DFT results

Task: estimate the r²SCAN result for Ta$_4$C$_3$ [R3m, #160].
Answer: interband ε2 (3 eV) 14 and interband ε2 (5 eV) 12

Task: estimate the HSE06 result for CsMnF$_4$ [P4/n, #85].
Answer: calculated least direct gap 3.74 eV

Q: What does r²SCAN give for Sc$_6$AsP$_2$Se$_3$ [C2/m, #12]?
A: The states at the Fermi level per eV per atom of its element (Sc 3d) is 0.66, the states at the Fermi level per eV per atom of its element (As 4s) is 0.004, the states at the Fermi level per eV per atom of its element (As 4p) is 0.070, the states at the Fermi level per eV per atom of its element (P 3p) is 0.046 and the states at the Fermi level per eV per atom of its element (Se 4p) is 0.067.

Task: estimate the r²SCAN result for ScNi$_2$Sn [P6$_3$/mmc, #194].
Answer: bulk modulus 132 GPa